DFT results

crystal  system  method  remark  result
Si(001)-(2×1) surface terminated with hydrogen except at the reaction site  band of the rock of SiH3 bonded to Ge (2 modes per cell) at the reacting site after the step SiH3Cl(g) → SiH3* + Cl* (at neighbouring atoms of two dimers in one row (bare Ge and bare Ge)), 2.4 nm² supercell  r2SCAN+rVV10  the product may have lower forms  ω_harm (lowest mode of the band) 507 cm⁻¹; highest harmonic frequency in the band 514 cm⁻¹
amorphous SiO2 with a surface OH density of 4.1 nm⁻²  band of the Si-O stretch of OH bonded to Si (mixed with the motion of the slab's own bonds; the 3rd highest in wavenumber of 3 such; 2 modes per cell) at the reacting site after the step O-SiHCl2* + H2O → O-SiHCl(OH)* + HCl (earlier: SiHCl3 binds at O-H and loses Cl as HCl), 1.5 nm² supercell  r2SCAN+rVV10  such values missed their lab check in r2SCAN+rVV10; one small patch, and a learned potential made the glass; the product may have lower forms  ω_harm (lowest mode of the band) 908 cm⁻¹; highest harmonic frequency in the band 941 cm⁻¹; harmonic infrared absorption frequency for surface-normal polarisation 911 cm⁻¹; ω_harm (E ∥ surface) 922 cm⁻¹
NH2/NH3-terminated AlN(0001) (3:1 ratio, all surface Al atoms capped)  band of the rock of NH2 bonded to Al (mixed with the wag of NH2 bonded to Al; rock of NH3 bonded to Al; the highest in wavenumber of 3 such; 5 modes per cell), 1.0 nm² supercell  r2SCAN+rVV10  the slab has an unscreened polarization field  ω_harm (lowest mode of the band) 812 cm⁻¹; highest harmonic frequency in the band 859 cm⁻¹; harmonic infrared absorption frequency for surface-normal polarisation 836 cm⁻¹; ω_harm (E ∥ surface) 813 cm⁻¹
β-Si3N4(0001) with 6.0 NH2/nm² and 6.0 NH/nm²  band of the bend of NH bonded to two Si (the lower in wavenumber of 2 such; 2 modes per cell) at the reacting site before the step N-H* + MoCl5 → N-MoCl4* + HCl, 1.5 nm² supercell  r2SCAN+rVV10  such values missed their lab check in r2SCAN+rVV10  ω_harm (lowest mode of the band) 775 cm⁻¹; highest harmonic frequency in the band 782 cm⁻¹
hydroxylated α-Al2O3(0001) (15.3 bridging OH/nm²)  band of the bend of OH bonded to two Al (the highest in wavenumber of 3 such; 5 modes per cell) at the reacting site before the step O-H* + MoCl5 → O-MoCl4* + HCl, 1.4 nm² supercell  r2SCAN+rVV10  such values missed their lab check in r2SCAN+rVV10  ω_harm (lowest mode of the band) 910 cm⁻¹; highest harmonic frequency in the band 956 cm⁻¹; harmonic infrared absorption frequency for surface-normal polarisation 937 cm⁻¹; ω_harm (E ∥ surface) 932 cm⁻¹